Calculated properties

Task: estimate the r2SCAN+rVV10 result for niobium(III) iodide (NbI3) (space group C2/m, #12).
Answer: magnitude of the Nb spin magnetic moment with spin-orbit coupling 1.13 μB

Task: estimate the r2SCAN meta-GGA result for HfTi2SnC (space group P4/mmm, #123).
Answer: magnitude of the Ti spin magnetic moment with spin-orbit coupling 0.38 μB

Task: estimate the r2SCAN+rVV10 result for Fe3Te2Se (space group Cmm2, #35).
Answer: magnitude of the Fe spin magnetic moment with spin-orbit coupling 3.04 μB

Task: estimate the r2SCAN meta-GGA result for LiOsO2F2 (space group P21/c).
Answer: magnitude of the Os spin magnetic moment with spin-orbit coupling 0.87 μB

Task: estimate the r2SCAN meta-GGA result for Fr3WH7 (space group Fmm2, #42).
Answer: magnitude of the W spin magnetic moment with spin-orbit coupling 0.57 μB

Task: estimate the r2SCAN meta-GGA result for MnRhPtAl (space group I-4m2, #119).
Answer: magnitude of the Mn spin magnetic moment with spin-orbit coupling 3.93 μB

Task: estimate the r2SCAN meta-GGA result for Sc3CoBi (space group P21/m).
Answer: magnitude of the Co spin magnetic moment with spin-orbit coupling 0.29 μB

Q: What does r2SCAN+U give for MnSnRuO6 (space group P42nm, #102)?
A: The magnitude of the Mn spin magnetic moment with spin-orbit coupling is 2.75 μB, the magnitude of the Ru spin magnetic moment with spin-orbit coupling is 1.17 μB and the net spin moment μ_S from a spin-orbit calculation is 1.01 μB per formula unit.

Q: What does r2SCAN+U give for K2UCl5 (space group Pnma, #62)?
A: The magnitude of the U spin magnetic moment with spin-orbit coupling is 2.62 μB and the net spin moment μ_S from a spin-orbit calculation is 2.90 μB per formula unit.

Q: What does r2SCAN meta-GGA give for TiTaCrRu (space group P4mm, #99)?
A: The magnitude of the Ti spin magnetic moment with spin-orbit coupling is 0.28 μB, the magnitude of the Ta spin magnetic moment with spin-orbit coupling is 0.18 μB, the magnitude of the Cr spin magnetic moment with spin-orbit coupling is 1.28 μB and the net spin moment μ_S from a spin-orbit calculation is 0.78 μB per formula unit.

Q: What does r2SCAN meta-GGA give for CoNi2Ir3 (space group C2/m, #12)?
A: The magnitude of the Co spin magnetic moment with spin-orbit coupling is 2.09 μB, the magnitude of the Ni spin magnetic moment with spin-orbit coupling is 0.79 μB, the magnitude of the Ir spin magnetic moment with spin-orbit coupling is 0.37 μB and the net spin moment μ_S from a spin-orbit calculation is 4.55 μB per formula unit.

Task: estimate the r2SCAN meta-GGA result for CaHf2Zn9 (space group R-3m, #166).
Answer: magnitude of the Hf spin magnetic moment with spin-orbit coupling 0.40 μB and net spin moment μ_S from a spin-orbit calculation 1.57 μB per formula unit

Q: What does r2SCAN+U give for NaPu2F9 (space group Cc, #9)?
A: The magnitude of the Pu spin magnetic moment with spin-orbit coupling is 3.42 μB and the net spin moment μ_S from a spin-orbit calculation is 7.69 μB per formula unit.

Q: What does r2SCAN+rVV10 give for CoTa4Te4 (space group Pbam, #55)?
A: The magnitude of the Co spin magnetic moment with spin-orbit coupling is 0.00 μB.

Q: What does r2SCAN meta-GGA give for La5Sn3 (space group I4/mcm)?
A: The magnitude of the La spin magnetic moment with spin-orbit coupling is 0.33 μB and the net spin moment μ_S from a spin-orbit calculation is 3.47 μB per formula unit.

Task: estimate the r2SCAN meta-GGA result for BaNi4Au8 (space group I4/mmm, #139).
Answer: magnitude of the Ni spin magnetic moment with spin-orbit coupling 0.70 μB

Task: estimate the r2SCAN+U result for Ac2MnScO6 (space group P4/mmm, #123).
Answer: magnitude of the Mn spin magnetic moment with spin-orbit coupling 3.39 μB and net spin moment μ_S from a spin-orbit calculation 4.00 μB per formula unit

Q: What does r2SCAN meta-GGA give for CrWN2 (space group Amm2)?
A: The magnitude of the Cr spin magnetic moment with spin-orbit coupling is 2.84 μB.

Task: estimate the r2SCAN meta-GGA result for V2Pd6Au (space group Fmmm, #69).
Answer: magnitude of the V spin magnetic moment with spin-orbit coupling 1.71 μB

Q: What does r2SCAN meta-GGA give for PuMn2 (space group R-3m)?
A: The magnitude of the Pu spin magnetic moment with spin-orbit coupling is 4.86 μB, the magnitude of the Mn spin magnetic moment with spin-orbit coupling is 3.40 μB and the net spin moment μ_S from a spin-orbit calculation is 2.29 μB per formula unit.

Q: What does r2SCAN+rVV10 give for RbLiPuS3 (space group Cmcm, #63)?
A: The magnitude of the Pu spin magnetic moment with spin-orbit coupling is 3.82 μB and the net spin moment μ_S from a spin-orbit calculation is 3.85 μB per formula unit.

Q: What does r2SCAN+rVV10 give for HfNbTe4 (space group P-3m1, #164)?
A: The magnitude of the Nb spin magnetic moment with spin-orbit coupling is 0.50 μB and the net spin moment μ_S from a spin-orbit calculation is 0.61 μB per formula unit.

Task: estimate the r2SCAN+U result for K5PuF9 (space group Cmc21).
Answer: magnitude of the Pu spin magnetic moment with spin-orbit coupling 3.41 μB and net spin moment μ_S from a spin-orbit calculation 3.85 μB per formula unit

Q: What does r2SCAN meta-GGA give for KHg2F8 (space group P-1, #2)?
A: The magnitude of the Hg spin magnetic moment with spin-orbit coupling is 0.16 μB.

Q: What does r2SCAN meta-GGA give for Tl2Pd2US4 (space group C2/m, #12)?
A: The magnitude of the U spin magnetic moment with spin-orbit coupling is 1.21 μB.

Q: What does r2SCAN+rVV10 give for Li2PaTe3 (space group C2/m, #12)?
A: The magnitude of the Pa spin magnetic moment with spin-orbit coupling is 0.96 μB.

Task: estimate the r2SCAN meta-GGA result for Ta6W5Mn (space group Immm, #71).
Answer: magnitude of the Mn spin magnetic moment with spin-orbit coupling 2.86 μB

Task: estimate the r2SCAN meta-GGA result for TiIr2Cu (space group P4/mmm, #123).
Answer: magnitude of the Ir spin magnetic moment with spin-orbit coupling 0.14 μB and net spin moment μ_S from a spin-orbit calculation 0.29 μB per formula unit

Q: What does r2SCAN+U+rVV10 give for FrNiI3 (space group P63/mmc, #194)?
A: The magnitude of the Ni spin magnetic moment with spin-orbit coupling is 1.54 μB.

Q: What does r2SCAN meta-GGA give for UNi4Al (space group F-43m, #216)?
A: The magnitude of the U spin magnetic moment with spin-orbit coupling is 1.17 μB, the magnitude of the Ni spin magnetic moment with spin-orbit coupling is 0.30 μB and the net spin moment μ_S from a spin-orbit calculation is 0.26 μB per formula unit.

Task: estimate the r2SCAN+U result for Ac3Cu2RuO9 (space group C2/m, #12).
Answer: magnitude of the Cu spin magnetic moment with spin-orbit coupling 0.64 μB and magnitude of the Ru spin magnetic moment with spin-orbit coupling 1.56 μB

Task: estimate the r2SCAN+U result for NaTlCu2F8 (space group I422, #97).
Answer: magnitude of the Cu spin magnetic moment with spin-orbit coupling 0.79 μB